compound	symmetry	system	functional	result
orthorhombic DySBr	Pmmn	-	r2SCAN+rVV10	root-mean-square displacement of Dy along one axis at 0 K 0.037 Å; root-mean-square displacement of S along one axis at 0 K 0.051 Å; root-mean-square displacement of Br along one axis at 0 K 0.053 Å
monoclinic Mg2ZnN2	C2/m	positive charge carriers (holes)	HSE06 + SOC	S at carrier concentration 1e+18 cm⁻³ and T = 900 K 828 μV/K; S at carrier concentration 1e+19 cm⁻³ and T = 900 K 629 μV/K; S at carrier concentration 1e+20 cm⁻³ and T = 900 K 431 μV/K; S at carrier concentration 1e+21 cm⁻³ and T = 900 K 230 μV/K
orthorhombic RbHo2Cu3S5	Cmcm	-	DFT (r2SCAN)	root-mean-square displacement of rubidium atoms along a at 298 K 0.128 Å; rms displacement of Rb along the b axis at 298 K 0.118 Å; rms thermal displacement of Rb atoms parallel to c at 298 K 0.117 Å; root-mean-square displacement of holmium atoms along a at 298 K 0.081 Å; rms displacement of Ho along the b axis at 298 K 0.092 Å; rms thermal displacement of Ho atoms parallel to c at 298 K 0.080 Å
B1 AgBr	-	-	DFT (r2SCAN)	average on-site force constant of Ag 29 N/m; average on-site force constant of Br 41 N/m